A surface Ga atom (bonded to 4 O; 1.2 Å below the surface's top heavy atom; one of 4 alike) of bare amorphous InGaZnO4 was studied in PBEsol ΔSCF on r²SCAN+rVV10 geometries (remark: its lab check passed, but had no case like this; one small patch, and a learned potential made the glass; its calibration, in a metal, may not carry over), where its Ga 2p3/2 core ionization energy (vacuum-level reference, calibrated using one measured peak) equals 1122.99 eV.